Calculations on Ti2CrIr in No. 123 with PBEsol yield a K0 of 218 GPa.
Calculations on Sc2CrH6 in No. 225 with PBEsol yield a K0 of 112 GPa.
With SevenNet-l3i5 (machine-learned potential), we obtain for Mg3HfTi2N6 in No. 12 a K0 of 200 GPa.
Calculations on chalcopyrite AgInS2 with r2SCAN yield a K0 of 59 GPa. Experimentally, AgInS2 (I-42d) has a bulk modulus of 54.1 GPa (chalcopyrite).